Calculated properties

At the r²SCAN+D3(BJ) level, beta-SeO2 [Pmc21] shows an enthalpy of formation of -0.73 eV/atom. In the lab, SeO2 (P42/mbc) shows a formation enthalpy of -230.1 kJ/mol (298 K).

According to r²SCAN+D3(BJ), WBi₆O₁₂ [R-3] has an enthalpy of formation of -1.57 eV/atom.

According to SevenNet-0 (machine-learned potential), PbLaKF₆ [P3] has an enthalpy of formation of -3.26 eV/atom.

According to PBEsol+D3, Al₂B [P-3m1] (remark: doubtful: it includes the strain energy of another functional's geometry) has an enthalpy of formation of 0.00 eV/atom.

According to r²SCAN+SOC, InAu5Al [P4/mmm] has an enthalpy of formation of -0.23 eV/atom.

At the DFT-PBEsol level, ZnMgSe₂ [I-42d] shows an enthalpy of formation of -0.93 eV/atom.

According to r²SCAN+rVV10, Ge₃C [P3m1] has an enthalpy of formation of 0.57 eV/atom.

According to DFT-PBEsol, K₂HSCl [P2₁/m] has an enthalpy of formation of -1.26 eV/atom.

At the rSCAN level, elpasolite Cs2LiYCl6 [Fm-3m] (remark: doubtful: it includes the strain energy of another functional's geometry) shows an enthalpy of formation of -2.45 eV/atom.

According to DFT (LDA), IrGe₂ [Pnnm] has an enthalpy of formation of -0.27 eV/atom.

At the PET-OMAD-S (machine-learned potential) level, CuSnS₂ [Pmna] shows an enthalpy of formation of -0.11 eV/atom.

According to DFT-PBEsol, Al₂GaP₂As [I-4m2] has an enthalpy of formation of -0.46 eV/atom.

According to DFT-r2SCAN, CuSrP [P-6m2] has an enthalpy of formation of -0.94 eV/atom.

At the DFT (LDA) level, Rb₃CsH₄Po₄ [Imm2] shows an enthalpy of formation of -0.54 eV/atom.

At the DFT-PBEsol level, PdRuHf₂ [P4/mmm] shows an enthalpy of formation of -0.67 eV/atom.

At the DFT-r2SCAN level, Zn₂Sn₂S₃Se [P3m1] shows an enthalpy of formation of -0.55 eV/atom.